We ran DFT-r2SCAN on La2MgO6Tc (#12) and found that its electron density-of-states effective mass is 4.1 m₀, its effective density of states at the conduction band edge at room temperature is 2.1e+20 per cm³, its spacing of the two lowest conduction bands in the spin channel of the CBM is 0.11 eV, its effective mass of a hole (m*_h) is 4.1 m₀, its m*_DOS,h is 4.9 m₀ and its valence-band effective DOS at room temperature is 2.7e+20 per cm³.